{"compound": "CrGeO4", "space_group": "P-42_1m", "method": "TPSS", "calculated band gap [eV]": 0.00}
{"compound": "Al6Se5S", "space_group": "P3m1", "system": "P = 2 GPa", "method": "HSE06+BSE", "refractive index at 589 nm with excitons": 2.949}
{"compound": "NbV7B8", "space_group": "C2", "system": "under biaxial strain of +1% in the (001) plane", "method": "PET-MAD-S 1.6 (machine-learned potential)", "volume [Å³/atom]": 9.5}
{"compound": "C11H20P2O3", "space_group": "P1", "method": "MS1", "remark": "doubtful: it includes the strain energy of another functional's geometry", "formation energy [eV/atom]": -0.31}
{"compound": "Fe6CoPt2Ni", "space_group": "P4mm", "system": "P = 7.5 GPa", "method": "TM", "magnetic moment [μB/atom]": 1.98}
{"compound": "In8GaSi", "space_group": "P1", "method": "WC", "remark": "doubtful: it includes the strain energy of another functional's geometry", "formation energy [eV/atom]": 0.09}
{"compound": "HfPd6Ag", "space_group": "Amm2", "method": "BEEF-vdW", "remark": "doubtful: it includes the strain energy of another functional's geometry", "formation energy [eV/atom]": -0.44}
{"compound": "AlWTiHf2N5", "space_group": "Imm2", "system": "uniaxial strain ε = -1% along [010]", "method": "r²SCAN", "density of states within about 0.2 eV of the Fermi level [states/eV per atom]": 0.357, "energy relative to the unstrained cell [meV/atom]": 1.781, "uniaxial stress, positive in tension [GPa]": -5.652}
{"compound": "Au2AlGaO4", "space_group": "R-3m", "method": "HSE12s", "lowest optical phonon at the zone centre (negative if imaginary) [cm⁻¹]": 59.38}
{"compound": "Ru3Ir", "space_group": "P3m1", "method": "GGA-PBEsol", "lattice constant a [Å]": 2.700, "lattice constant c [Å]": 25.66, "density [g/cm³]": 15.23, "mean distance to the nearest neighbour [Å]": 2.631}
{"compound": "Cs2TeCl2Br4", "space_group": "I4/mmm", "method": "PET-OMat-S+D3(BJ) (machine-learned potential)", "volume [Å³/atom]": 35.5}
{"compound": "PdSBr", "space_group": "C2/m", "system": "under biaxial strain of +3% in the (001) plane", "method": "TASK", "calculated band gap [eV]": 0.82}
{"compound": "Sr2UCu2S5", "space_group": "C2/m", "system": "uniaxial strain ε = +2% along [001]", "method": "HSE", "magnetic moment [μB/atom]": 0.20}
{"compound": "Zr4NO", "space_group": "I4_1md", "system": "uniaxial strain ε = -2% along [001]", "method": "GGA-PBEsol", "volume [Å³/atom]": 15.5}
{"compound": "RhPd3", "space_group": "Pmmn", "method": "GGA-PBEsol", "remark": "doubtful", "density of states within about 0.2 eV of the Fermi level [states/eV per atom]": 1.748, "largest spin moment on one atom [μB]": 0.965}
{"compound": "AgSiBi2Te4", "space_group": "P2/m", "system": "at 2 GPa", "method": "GGA-PBEsol", "lattice constant a [Å]": 7.622, "lattice constant b [Å]": 4.136, "lattice constant c [Å]": 7.157, "density [g/cm³]": 8.246, "mean distance to the nearest neighbour [Å]": 2.916, "mean distance from the Si site to its 6 nearest neighbours [Å]": 2.838}